Calculated properties

the gas-phase dissociative ionization e⁻ + Ta(OMe)4 → Ta(OMe)3⁺ + OCH3 + 2 e⁻; r2SCAN-D4//ωB97X-D3(BJ) (remark: not checked against measurements); thermodynamic threshold (T = 0 K): 9.44 eV
gas-phase negative ion formation via e⁻ + GaClBr → GaBr + Cl⁻; PBE0-D3(BJ)//ωB97X-D3(BJ) (remark: not checked against measurements); thermodynamic threshold (T = 0 K): -1.35 eV
gas-phase reaction e + TaH2F3 → TaH2F2 + F⁺ + 2e; CCSD(T)//ωB97X-D3(BJ) (remark: not checked against measurements); thermodynamic threshold (T = 0 K): 23.09 eV
gas-phase dissociative electron attachment e⁻ + NHiPr → NiPr⁻ + H, parent molecule: isopropylaminyl radical; PBE0-D3(BJ)//ωB97X-D3(BJ) (remark: not checked against measurements); thermodynamic threshold (T = 0 K): 3.33 eV
electron-induced dipolar dissociation (DD) of an isolated Ga(NH2) molecule into Ga⁺ and [NH2]⁻; B2GP-PLYP-D3(BJ)//ωB97X-D3(BJ) (remark: not checked against measurements); thermodynamic threshold (T = 0 K): 8.98 eV
gas-phase ion-pair formation e⁻ + TeEtCl → TeCl⁻ + C2H5⁺ + e⁻; B2GP-PLYP-D3(BJ)//ωB97X-D3(BJ) (remark: not checked against measurements); thermodynamic threshold (T = 0 K): 7.97 eV
gas-phase dissociative electron attachment e⁻ + Se(SiMe3)2 → Se(SiMe3) + SiMe3⁻; PBE0-D3(BJ)//ωB97X-D3(BJ) (remark: not checked against measurements); thermodynamic threshold (T = 0 K): 2.78 eV
gas-phase negative ion formation via e⁻ + ZnFCl → ZnCl + F⁻; ωB97M-V//ωB97X-D3(BJ) (remark: not checked against measurements); thermodynamic threshold (T = 0 K): 1.82 eV
the gas-phase dissociative electron attachment e⁻ + ReF2 → ReF + F⁻; PBE0-D3(BJ)//ωB97X-D3(BJ) (remark: not checked against measurements; a ground state's spin is unsure); thermodynamic threshold (T = 0 K): 2.23 eV
gas-phase dissociative ionization e⁻ + Si(NMe2)2(OiPr) → Si(NMe2)(OiPr)⁺ + NMe2 + 2 e⁻; B2GP-PLYP-D3(BJ)//ωB97X-D3(BJ) (remark: not checked against measurements); thermodynamic threshold (T = 0 K): 9.65 eV
O-loss channel forming ZrO⁻ in DEA to gaseous ZrO2; PBE0-D3(BJ)//ωB97X-D3(BJ) (remark: not checked against measurements); thermodynamic threshold (T = 0 K): 5.26 eV
gas-phase dissociative ionization e⁻ + SnCl3(NEt2) → SnCl2(NEt2)⁺ (as loosely held pieces) + Cl + 2 e⁻; ωB97M-V//ωB97X-D3(BJ) (remark: not checked against measurements); thermodynamic threshold (T = 0 K): 9.33 eV